Calculated properties

Formula & Symmetry & System & Theory & Result \\
\hline
Sr2Ir2CuSi3(010) surface & Amm2 & 10.5 Å thick & DFT (LDA) & work function 3.24 eV \\
SnSTe & I41md & - & DFT (r2SCAN) & length of lattice vector a 7.851 angstrom; c 11.22 angstrom \\
MgCd3Zn2S6 & Cm & - & hybrid DFT (HSE06) & length of lattice vector a 21.00 angstrom; cell length b 4.018 angstrom; c 6.568 angstrom; ρ 4.104 g/cm^3; mean NN distance 2.415 angstrom; lattice parameter β (conventional cell) 90.00 deg \\
NiB4 & R-3m & P substituting for B (7-fold site), 1 in 52 & AM05 & density of states within about 0.4 eV of the Fermi energy 0.183 states/eV per atom \\